First-principles data

Ta3W2 in No. 69
functional: r²SCAN+rVV10
average DOS within approximately ±0.2 eV of the Fermi level: 0.842 states/eV per atom

HgCd2F6 in No. 164, (0001) plane strained biaxially by -3%
functional: DFT (r2SCAN)
average electron effective mass: 0.44 m0